Simulation summary

hexagonal Ti5Ru [P63/mmc], (10-10) facet, 14.1 Å film | DFT (r2SCAN) | electron work function 3.85 eV
tetragonal Fe2Ge3 [P-4c2], Si atom occupying a Ge lattice site (5-fold site), 1 in 24 | DFT (LDA) (remark: doubtful: it includes the strain energy of another functional's geometry) | substitution energy E_sub -0.45 eV
NbFe2In [Fm-3m], (110) surface, 4.3 Å film | DFT (LDA) | magnetic moment per atom 0.75 Bohr magnetons per atom
monoclinic CaMnF5 [C2/c], Mg atom occupying a Mn lattice site, 1 in 4 | hybrid DFT (HSE06) (remark: not the ground state) | calculated E_gap (HOMO-LUMO) 0.738 eV | net spin magnetization integrated over the cell 11 Bohr magnetons | max. atomic spin moment ms 3.289 Bohr magnetons
orthorhombic NbMoSi [Pnma], (001) facet, 16.1 Å film | WC | electron work function 4.51 eV
ScZn2SbO6 [R3], neutral Sb-on-Sc antisite, 40-atom cell, from the pure elements | MACE-MPA-0 (machine-learned potential) | E_f 6.42 eV
orthorhombic ZnSn4 [Ccce], (001) facet, 9.8 Å film | DFT (PBEsol) | specific surface energy 0.50 J m-2
monoclinic Pt7Ag5 [C2/m], (001) facet, 20.6 Å film | hybrid DFT (HSE06) (remark: doubtful: it includes the strain energy of another functional's geometry) | specific surface energy 1.29 J m-2
orthorhombic LaInO3 [Pnma], S atom occupying an O lattice site (4-fold site), 1 in 24 | DFT (LDA) | calculated widest gap in the density of states around EF 2.461 eV | calculated E_gap (HOMO-LUMO) 2.461 eV
Zr3MoZn2 [Cmmm] | hybrid DFT (HSE06) | atomic volume 18.6 Å³ per atom
GeSi9C2 [Pmm2] | hybrid DFT (HSE06) | DOS near EF (about ±0.4 eV) 0.020 states/eV per atom
hexagonal Y6GaSn2 [P-62m], neutral vacancy on the Sn sublattice, 27-atom cell | SOGGA11 | DOS near EF (about ±0.4 eV) 1.346 states/eV per atom
tetragonal Hg2SnGeAs4 [I-4] | DFT (r2SCAN) | calculated E_gap (HOMO-LUMO) 0.000 eV
EuIn4, slab model of the (110) surface, about 9 Å thick, with Mg for the outermost In | DFT (PBEsol) | electron work function 3.28 eV
L12 VNi3 [Pm-3m] | DFT (r2SCAN) | DOS near EF (about ±0.4 eV) 0.946 states/eV per atom | spin polarization near EF 76.74 % | max. atomic spin moment ms 1.121 Bohr magnetons
SrZn2As2, (100) film, about 8 Å thick (on the ordered crystal's own axes), with Bi for the outermost As | SG4 | DOS near EF (about ±0.2 eV) 0.419 states/eV per atom
cubic Ca3AlO [Pm-3m], Ta atom occupying a Ca lattice site, 1 in 24 | SOGGA (remark: doubtful) | DOS near EF (about ±0.4 eV) 0.466 states/eV per atom
CePtSi [I41md], (100) surface, 6.1 Å film | DFT (r2SCAN) | specific surface energy 1.61 J m-2
BaIrGa2 [R-3m], (10-10) surface, 12.3 Å film | r2SCAN+SOC | DOS near EF (about ±0.2 eV) 0.534 states/eV per atom
monoclinic Li6Ac2As3P [Cm] | r2SCAN+D3(BJ)-ATM | harmonic mean of the directional hole effective masses 0.390 m_e | ΔE_mix vs. P-3m1 Li3AcP2 and P-3m1 Li3AcAs2 1.858 meV atom⁻¹
orthorhombic MoWSe6 [Amm2] | rVV10 | DOS near EF (about ±0.4 eV) 0.575 states/eV per atom | GH 20.83 GPa | polycrystalline Young's modulus (Hill) 52.15 GPa | frequency of the highest optical mode at Γ in the computed cell 333.7 cm^-1 | ΔE_mix vs. Cmcm MoSe3 and Cmcm WSe3 1.480 meV atom⁻¹ | isotropic Poisson ratio (VRH) 0.252
orthorhombic W4Ge3Si5 [Amm2], Al atom occupying a Si lattice site (next to 3 Ge, 2 Si and 5 W), 20% Al | DFT (r2SCAN) | DOS near EF (about ±0.4 eV) 0.242 states/eV per atom
orthorhombic V3Mn4Ga [Pmmm] | optPBE-vdW (remark: doubtful: the result may owe much to the strain of another method's geometry) | DOS near EF (about ±0.4 eV) 0.780 states/eV per atom | spin polarization near EF -23.66 % | max. atomic spin moment ms 1.647 Bohr magnetons
tetragonal TiFePt2 [P4/mmm] | DFT (LDA) | DOS near EF (about ±0.4 eV) 0.661 states/eV per atom | spin polarization near EF -69.46 % | max. atomic spin moment ms 2.161 Bohr magnetons